Simulation summary

Crystal	Symmetry	Method	Result	observed
rhombohedral BiSb	R3m	r2SCAN	density 8.031 g/cm³; mean distance to the nearest neighbour 3.002 Å; lattice constant a 4.449 Å; lattice constant c 11.97 Å; shortest distance from Bi to another atom 3.002 Å	BiSb (R-3m): density 8.392 g/cm³ (284.15 K, specific gravity of Bi-Sb alloy)
orthorhombic MoZrGeSi3	Amm2	PBEsol	density 6.321 g/cm³; mean distance to the nearest neighbour 2.690 Å; lattice constant a 4.642 Å; lattice constant b 4.692 Å; lattice constant c 8.300 Å; mean distance from the Zr site to its 10 nearest neighbours 2.731 Å	-